Computed values

With SOGGA, we obtain for BaRhSbO6 in P312 a maximum site-projected spin moment of 1.021 μB.
With r2SCAN, we obtain for TiTa5Ge3 in R3 a mean atomic volume of 17.9 A^3/atom.
With PBEsol, we obtain for the (11-20) surface of Nb2WTiC4 in R3m (6.2 Å film) a N(E) within ~0.2 eV of E_F of 0.488 states/eV per atom.
With PBEsol+DMFT, we obtain for Cd substituting for Ga in Fe3Ga in Pm-3n (1 in 8) a largest persistent d-electron local moment in the paramagnet of 1.615 μB and a largest instantaneous d-shell magnetic moment of 2.261 μB.
With r2SCAN, we obtain for Hf4Zr2VSb2 in Amm2 a N(E) within ~0.4 eV of E_F of 0.760 states/eV per atom, a highest zone-center phonon frequency of the computed cell of 276.7 cm-1 and an enthalpy of mixing ΔH_mix from the P-62m end members Zr6VSb2 and Hf6VSb2 of 25.35 meV/atom.
With PBEsol, we obtain for a (1 0 0)-oriented surface of ordered ZnS0.4Te0.6 in I-4m2 (8.2 Å film) a calculated minimum vertical band gap of 1.490 eV.
Calculations on Cd_Ca in Ca2MgPd4Sb3 in P-4m2 (1 in 8) with optB88-vdW (remark: doubtful: it includes the strain energy of another functional's geometry) yield a substitution energy of 2.42 eV.
Calculations on a (1 0 0)-oriented surface of FeSb2O6 in P42/mnm (9.4 Å film) with r2SCAN yield an electron work function of 5.81 eV.
Calculations on a (0 0 1)-oriented surface of TiTaSb in I4/mmm (7.1 Å film) with r2SCAN yield an electron work function of 3.51 eV.
With LDA, we obtain for TiMo5N6 in I4/mmm a N(E) within ~0.4 eV of E_F of 0.348 states/eV per atom.
Calculations on YFeIrSi2 in I-4m2 with HSE06 yield a N(E) within ~0.4 eV of E_F of 0.298 states/eV per atom.
With LDA, we obtain for zinc at the boron position in monoclinic BaLiBO3 in P21/c, #14 (with 25% zinc) a total magnetization of the cell of 1 μB and a maximum site-projected spin moment of 0.245 μB.
With LDA, we obtain for neutral V_In (site 4 of 6) in In6AlAs2Sb5 in Cm (42-atom cell) (remark: doubtful) a total magnetization of the cell of 0.436 μB and a maximum site-projected spin moment of 0.172 μB.
With r2SCAN, we obtain for ordered AgSn0.5Ge0.5Br3 in R3 a calculated largest energy gap near the Fermi level of 2.919 eV and a calculated gap between the highest occupied and lowest unoccupied levels of 2.919 eV.
Calculations on CoNi2Cu in R-3m with BEEF-vdW (remark: doubtful: it includes the strain energy of another functional's geometry) yield an enthalpy of formation of 0.03 eV/atom.
Calculations on BaMnP2O7 in P-1 with HSE06 yield an enthalpy of formation of -2.69 eV/atom.
Calculations on the (101) surface of Sr2La4Sn3O2 in I4/mmm (4.8 Å film) with r2SCAN+rVV10 yield an electron work function of 2.29 eV.
Calculations on Pb_In in InTe in Fm-3m (1 in 16) with PBEsol yield a substitution energy of 0.04 eV.
Calculations on BiSb3S6 in P21/m with PBEsol (remark: doubtful) yield an ε(0) of 75.3.
Calculations on In_Zn in wurtzite-kesterite Ag2ZnSiS4 (1 in 4) with LDA (remark: doubtful: the moment doesn't fit the electron count, so bands are partly filled on this k-mesh) yield a total magnetization of the cell of 0.830 μB and a maximum site-projected spin moment of 0.328 μB.
With PBEsol, we obtain for neutral V_O (3-fold site) in Cs2U2O7 in C2/m (33-atom cell) an average outward movement of the atoms coordinating the defect site of 0.080 Å and a maximum host-atom displacement of 0.225 Å.
With HSE06, we obtain for Ga6NP5 in C222 a calculated largest energy gap near the Fermi level of 1.653 eV and a calculated gap between the highest occupied and lowest unoccupied levels of 1.653 eV.
Calculations on the (100) surface of BeZn3Te4 in I-42m (14.9 Å film) with r2SCAN yield a specific surface energy of 0.90 J/m².
Calculations on ZrTaC2 in P4/nmm with MS1 (remark: doubtful: it includes the strain energy of another functional's geometry) yield an enthalpy of formation of -0.71 eV/atom.
Calculations on a (100) film of PdAu4In (about 9 Å thick (on the ordered crystal's own axes), with Ni for the outermost Au) with PBEsol yield a mean nearest-neighbour distance of 2.511 Å, a vertical height h between the lowest and highest atoms of 6.229 Å and a separation between a replacement atom and the closest atom in the rest of the thin film of 2.460 Å.
With DD-PBE0, we obtain for Si_Mg in MgVO3 in Cmcm (1 in 6) (remark: doubtful) a calculated largest energy gap near the Fermi level of 1.698 eV.
Calculations on Sn_Ge (5-fold site) in ThIr2Ge2 in Cmme (1 in 12) with PBEsol yield a N(E) within ~0.4 eV of E_F of 0.515 states/eV per atom.
With SevenNet-0 (machine-learned potential), we obtain for a (0 1 0)-oriented surface of LaY2ScO6 in Cm (5.6 Å film) a specific surface energy of 1.05 J/m².
With MACE-MPA-0 (machine-learned potential), we obtain for AuCu2SiS4 in I-42m a C44 of 26.92 GPa, a ν_VRH of 0.373, a speed of sound (longitudinal, polycrystalline) of 4.413 km s⁻¹, a transverse sound velocity v_t of the polycrystalline aggregate of 1.987 km s⁻¹ and a Debye temperature derived from elastic moduli of 250.0 K.
With PET-OMat-S+D3(BJ) (machine-learned potential), we obtain for neutral V_Se (3-fold site) in Al2Se5 in C2/m (42-atom cell, Se-rich) (remark: doubtful: the cell's symmetry or starting geometry may have kept it from a lower structure) a formation energy E_f of 3.29 eV.
Calculations on Sc_Hf (site 3 of 3) in Hf5In in P4/mmm (1 in 20) with HISS yield a N(E) within ~0.4 eV of E_F of 0.643 states/eV per atom.
Calculations on a (1 1 0)-oriented surface of Cr8Ru in I4/mmm (18.1 Å film) with r2SCAN yield a specific surface energy of 3.73 J/m².